r²SCAN+rVV10 predicts that the (001) surface of Ti2TeO6 in C2 has a surface energy σ of 0.75 J m-2. r2SCAN predicts that PtTe₅(001) surface in P2₁/m, No. 11 has a surface energy σ of 0.05 J m-2. r2SCAN gives TaSc₃O₇(110) surface in C2/m, No. 12 a surface energy σ of 0.91 J m-2. r²SCAN+U gives NiB₄O₇(110) surface in F-43m, No. 216 a surface energy σ of 0.82 J m-2. r2SCAN gives IrMgBa₂O₆(221) surface in Fm-3m, No. 225 a surface energy σ of 1.23 J m-2. r2SCAN predicts that Ga₄Mn₁₂Na₄K₃As₁₂Te₄(10-12) surface in P-3m1, No. 164 has a surface energy σ of 0.61 J m-2. r²SCAN+rVV10 gives ZnCd₂HgMg₄Sb₁₆(010) surface in I222, No. 23 (remark: may be polar) a surface energy σ of 0.61 J m-2. r2SCAN gives Al₄Ru₂Si(001) surface in Pnma, No. 62 a surface energy σ of 1.69 J m-2.